Simulation summary

- ZrHf$_2$Se$_6$ (zirconium hafnium selenide) [No. 162]: r2SCAN (remark: doubtful: it includes the strain energy of another functional's geometry) energy of formation -1.6 eV/atom
- Mg-Sc-Ni-Cu compound MgScNiCu [No. 216], (110) slab, 6.6 Å film: BLYP theoretical band gap 0.0 eV
- Rb$_3$BiS$_4$ (rubidium bismuth sulfide) [No. 217]: HSE06 lattice constant a 8.172 Å, density 3.612 g/cm³, mean distance to the nearest neighbour 2.782 Å, mean distance from Bi to its 4 nearest neighbours 2.449 Å
- Mg-La-Pt-Pd compound Mg$_3$La$_3$Pt$_2$Pd [No. 189], (10$\bar{1}$0) slab, 19.8 Å film: r2SCAN+SOC density of states within about 0.2 eV of the Fermi level 0.770 states/eV per atom
- Na$_4$AgCl$_5$ (sodium silver chloride) [No. 166]: BLYP hole mass (harmonic mean over directions) 2.027 m_e
- Zr$_2$S$_3$ (zirconium sulfide) [No. 12], (010) slab, 21.4 Å film: HSE06 theoretical band gap 0.0 eV
- Sc5CoNi4 [P4/mmm], (110) surface, 6.6 Å film: HISS theoretical band gap 0.0 eV
- SrTiO$_3$ (strontium titanium oxide) [No. 74], N substituting for O (5-fold site), 4.17% N: PBEsol net spin moment of the cell 1 μB, largest spin moment on one atom 0.499 μB
- Na$_4$CdAs$_2$ (sodium cadmium arsenide) [No. 166], (11$\bar{2}$0) slab, 12.8 Å film: PBEsol surface energy 0.4 J/m2
- GaIn$_2$PSb$_2$ [No. 156]: PBEsol lowest optical phonon at the zone centre (negative if imaginary) 33.62 cm⁻¹
- Pt-Cu-Al compound Pt$_2$CuAl [No. 139], neutral Cu vacancy defect, 32-atom cell: M06-SX density of states within about 0.4 eV of the Fermi level 0.182 states/eV per atom
- Y-Sc-In compound Y$_3$ScIn$_4$ [No. 123], (110) slab, 7.7 Å film: r2SCAN mean distance to the nearest neighbour 3.175 Å, distance between the film's outermost nuclei 5.551 Å, shortest distance between two atoms 3.018 Å
- Y$_3$PtAl$_3$Si$_2$ (yttrium platinum aluminum silicide) [No. 189]: PBEsol lattice constant a 6.841 Å, lattice constant c 4.196 Å, density 5.847 g/cm³, mean distance to the nearest neighbour 2.728 Å, shortest distance between two atoms 2.652 Å
- InZn$_2$Rh$_8$Sc$_4$Ge [No. 12]: HSE06 volume 15 Å³/atom
- AlB2-type VB$_2$ [No. 191], Br substituting for B, 1 in 16: PBEsol (remark: doubtful: the cell isn't fully relaxed) substitution energy 9.8 eV
- HfTa$_2$Si$_2$ (hafnium tantalum silicide) [No. 127]: r2SCAN density of states within about 0.4 eV of the Fermi level 0.259 states/eV per atom
- Ta6Nb [R-3], neutral Nb-on-Ta antisite, 35-atom cell, Ta-rich: PET-OMAD-S (machine-learned potential) defect formation energy 0.0 eV
- (11$\bar{2}$0)-oriented CdPb$_4$STe$_4$ surface [No. 166], 8.8 Å film: r2SCAN+rVV10 (remark: doubtful: it includes the strain energy of another functional's geometry) surface energy 0.4 J/m2
- Nb$_4$CrN$_5$ (niobium chromium nitride) [No. 87]: r2SCAN energy of formation -1.1 eV/atom
- ordered Si$_{0.75}$Ge$_{0.25}$SSe [No. 1]: LDA mean electron mass 1.11 m_e
- zinc-blende InSb [F-43m], Rh substituting for In, 1 in 16: PBEsol (remark: doubtful) net spin moment of the cell 1 μB, largest spin moment on one atom 0.320 μB
- SbTaO4 [Pnna], Mo substituting for Ta, 1 in 8: DD-r2SCANH theoretical gap between filled and empty levels 2.523 eV, net spin moment of the cell 1 μB, largest spin moment on one atom 0.532 μB
- WP2 [Cmc21], Ag substituting for W, 12.5% Ag: r2SCAN lattice constant a 3.201 Å, lattice constant b 11.29 Å, lattice constant c 5.031 Å, mean distance from the doped site to its 7 nearest neighbours 2.624 Å, change in volume per atom 2.476 %
- La-Zn-Ga compound LaZnGa$_3$ [No. 107], Li substituting for Ga (5-fold site), 1 in 15: r2SCAN+SOC density of states within about 0.4 eV of the Fermi level 0.283 states/eV per atom
- Sr-Pt-In compound Sr$_2$Pt$_2$In [No. 15], (010) slab, 8.9 Å film: HSE06 work function 3.1 eV
- (11$\bar{2}$0)-oriented ordered In$_{0.5}$Al$_{0.5}$Sb surface [No. 160], 4.5 Å film: HSE06@PBE ionization energy 5.3 eV
- In$_6$TaVO$_8$ (indium tantalum vanadium oxide) [No. 25]: r2SCAN volume 19 Å³/atom
- Nb$_{10}$Ga$_6$C (niobium gallium carbide) [No. 162]: PBEsol density of states within about 0.4 eV of the Fermi level 0.578 states/eV per atom
- KN2O2SF5 [P21/m], H substituting for O (2-fold site), 1 in 8: rVV10 theoretical gap between filled and empty levels 0.782 eV
- CuGa$_2$Te$_4$ (copper gallium telluride) [No. 121], (101) slab, 15.5 Å film: r2SCAN+D4+SOC work function 5.3 eV
- Ti-Pt-Cu-Al compound TiPt$_2$CuAl$_2$ [No. 10], (110) slab, 11.3 Å film: r2SCAN work function 4.4 eV
- Zr4RuRh [P4/mmm], (110) surface, 9.3 Å film: r2SCAN work function 3.9 eV